formula & space group & case & theory & remark & result \\
\hline
Cp(ads) + O(ads) → cyclo[CCHCHCHCH](ads) + OH(ads) on the Mo(110) surface & - & - & RPBE//rev-vdW-DF2 & - & activation barrier with respect to the separately adsorbed reactants 1.50 eV \\
reaction RuCp2* → Ru(Cp)* + (Cp)* on Ru(0001) & - & - & harmonic transition-state theory on optB88-vdW//rev-vdW-DF2 & the same calculation in rev-vdW-DF2 missed its lab check on barriers; the saddle is mainly another motion than the bond's breaking & log10(k$_f$/s⁻¹) at 200 °C 0.7; log10(k$_f$/s⁻¹) at 300 °C 2.8; log10(k$_f$/s⁻¹) at 400 °C 4.3; log10 of the reverse rate constant in s⁻¹ at 300 °C, per site at unit coverages -18.2; log10 of the reactive uptake coefficient per gas-surface collision at T = 300 °C -3.7 \\
cleavage of the Ge–Si bond by aqueous F⁻ in the Ge(SiH$_3$)(OH)$_2$-SiH$_3$ cluster model of SiGe & - & 1 further explicit water, etchant at 1 mol/L, an alternative to the lowest path found, associative path & DLPNO-CCSD(T)/CBS//B3LYP-D4 plus ωB97M-V/SMD solvation & this method missed its lab check; with so few waters the separated reactants lie too high, so the etchant seems too reactive; ωB97M-V's barriers for Ge and SiGe are far above those from measured etch rates & Δ‡G at 25 °C (greatest increase from the reactants or any preceding local minimum) 101.9 kJ mol⁻¹ \\
WAl5 & P6322 & (10-11) surface, outer planes as cut: Al/Al/W/Al at depths of 0.0/0.3/0.6/1.0 Å & rev-vdW-DF2 & not checked against measurements & surface energy (at mid-range chemical potentials) 2.13 J/m2; surface energy (Al-poor limit) 2.08 J/m2; surface energy (Al-rich limit) 2.19 J/m2 \\
wurtzite BeO & P63mc & vacancy of Be, charge -2, atom: O with 3 Be at 1.54 to 1.55 Å, 1.8 Å from the defect & HSE06 ΔSCF on r2SCAN geometries & such values missed their lab check & O 1s XPS chemical shift relative to the defect-free host -2.80 eV \\
clean (100)-oriented TiN surface & - & tricarbonyl(2,3-dimethylbutadiene)ruthenium adsorbed on a full inhibitor layer of butanal (bound by butanal → C4H7O* + ½ H2; 5.6 per nm²), less one molecule per cell,, 1.78 nm² cell & transition-state theory on optB88-vdW//r2SCAN+rVV10 & not checked against measurements; its electronic state is in doubt; with estimated vibrations & log10[k$_{des}$,mol (s⁻¹)] at 150 °C 10.2; log10[k$_{des}$,mol (s⁻¹)] at 250 °C 11.8; log10[k$_{des}$,mol (s⁻¹)] at 350 °C 12.8 \\
gas-phase reaction SiMe3(NMe2) + HF → SiMe3F + HNMe2 & - & - & CCSD(T)//PBE0-D3(BJ) & not checked against measurements & heat of reaction at 298 K (ΔH, negative if exothermic) -92.5 kJ mol⁻¹ \\
amorphous InGaZnO_x (In/Ga/Zn molar ratio 4/2/3) & - & In atom (neighbours O at 2.13, 2.15, 2.16, 2.18, 2.37 and 2.39 Å; nearest metal Zn at 3.19 Å; 4.53 Å from the defect) at interstitial H (charge 0; as H on metal; nearest metals Zn at 1.8 Å, In at 2.0 Å, Zn at 3.1 Å, In at 3.1 Å and Zn at 3.1 Å) & LAK on r2SCAN geometries & a learned potential made the glass; the structure isn't a minimum in HSE06; this form is never the stable one in HSE06 & site-projected s spin magnetisation (PAW sphere) -0.003 electrons; atomic p spin population (PAW sphere) -0.001 electrons; l = 2 spin population in the atom's PAW augmentation sphere 0.002 electrons \\